{"compound": "monoclinic HfO2(001) (aminated, bridging NH2: 3.8 nm⁻², bridging OH: 3.8 nm⁻²)", "system": "tetrakis(dimethylamido)hafnium adsorbed, cell footprint 1.06 nm²", "method": "HSE06-D3(BJ)//r2SCAN+rVV10", "remark": "not checked against measurements; crowded by its periodic images; the slab has a lower form", "molecular adsorption energy, E(surface + molecule) − E(surface) − E(molecule) [eV]": -1.67}
{"compound": "TiN(100) (clean surface)", "system": "reaction C5HF6O2* + H2 → Hhfac + H* at a full inhibitor layer of hexafluoroacetylacetone (enol) (bound by Hhfac → C5HO2F6* + ½ H2; 2.8 per nm²), surface cell area 1.78 nm², p = 10 Pa", "method": "transition-state theory on optB88-vdW//r2SCAN+rVV10", "remark": "r2SCAN+rVV10 missed its lab check on layers' densities and losses; a higher saddle may lie on the way; an unconfirmed saddle; an upper limit; its electronic state is in doubt; other bonds change too; the loss may only thin the layer", "log10 of the net turnover frequency in s⁻¹ at 150 °C, neglecting competing reactions": -24.0, "log10 of the net turnover frequency in s⁻¹ at 250 °C, neglecting competing reactions": -17.6, "log10 of the net turnover frequency in s⁻¹ at 350 °C, neglecting competing reactions": -13.3, "log10 of the net turnover frequency in s⁻¹ at 450 °C, neglecting competing reactions": -10.2}
{"compound": "bare W(110)", "system": "MoF6 adsorbed on a full inhibitor layer of butylphosphonic acid (bound by BuPO3H2 → PC4H10O3* + ½ H2; 5.4 per nm²), 1.48 nm² cell", "method": "r2SCAN+rVV10", "remark": "the adsorbed precursor is ionized, so this holds only at about one per cell", "shortest distance from the molecule's F to an inhibitor's H [angstrom]": 2.29, "z(Mo, precursor) − z(top heavy atom, undisturbed layer) [angstrom]": 0.6, "Bader net charge of the adsorbate [e]": -0.88}
{"compound": "bare Ru(0001) slab", "system": "reaction Hf(NMe2)4 → C8H23HfN4* + H* (by C-H scission; Hf(NMe2)4 = tetrakis(dimethylamido)hafnium) at a full inhibitor layer of p-toluidine (bound by toluidine → C7H8N* + ½ H2; 1.9 per nm²), less one molecule per cell,, surface cell area 1.57 nm², p = 10 Pa", "method": "transition-state theory on r2SCAN+rVV10", "remark": "not checked against measurements; with estimated vibrations", "log10 of the net turnover frequency in s⁻¹ at 150 °C, neglecting competing reactions": 4.1, "log10 of the net turnover frequency in s⁻¹ at 250 °C, neglecting competing reactions": 4.1, "log10 of the net turnover frequency in s⁻¹ at 350 °C, neglecting competing reactions": 4.0}
{"compound": "bare Cu(110) slab", "system": "reaction Ru(tmm)(CO)3 → Ru(CO)3* + tmm* (Ru(tmm)(CO)3 = tricarbonyl(trimethylenemethane)ruthenium), cell footprint 1.08 nm²", "method": "rev-vdW-DF2//r2SCAN+rVV10", "remark": "r2SCAN+rVV10 missed its lab check on barriers; a higher saddle may lie on the way; crowded by its periodic images; the adsorbed molecule has a nearly broken bond", "energy barrier with respect to the adsorbed state [eV]": 0.35}
{"compound": "amorphous SiO2 with 4.1 OH per nm²", "system": "reaction O-H* + HfCl4 → O-HfCl3* + HCl at a full inhibitor layer of phenylphosphonic acid (bound by PhPO3H2 + OH* → PC6H6O3* + H2O; 3.4 per nm²), less one molecule per cell,, 1.45 nm² cell", "method": "optB88-vdW//r2SCAN+rVV10", "remark": "not checked against measurements; one patch of a glass that a learned potential made; the slab has a lower form", "transition-state energy relative to the separated reactants [eV]": -0.32, "energy barrier with respect to the adsorbed state [eV]": 1.63, "shift of the transition-state energy by the inhibitor, inhibited less uninhibited surface, each at its best site [eV]": 0.37, "energy of the adsorbed products relative to the separated reactants [eV]": -0.39, "ΔE, separated reactants → separated products [eV]": -0.61}